{"compound": "Co7Ir", "space_group": "I4/mmm", "method": "TM", "magnetization M [μB per atom]": 1.7}
{"compound": "CdZnSiO4", "space_group": "P2/m", "method": "MACE-MPA-0 (machine-learned potential)", "E_form [eV atom⁻¹]": -1.9}
{"compound": "trigonal LaZrSbO6", "space_group": "P312", "method": "SevenNet-l3i5 (machine-learned potential)", "compression modulus [GPa]": 122}
{"compound": "orthorhombic TiNiPt2AlGa", "space_group": "Pmm2", "system": "Pmm2 chemical order, 0% hetero-pairs", "method": "optPBE-vdW", "density of electronic states g(E) within roughly 0.4 eV on either side of the Fermi level [states/eV per atom]": 0.686}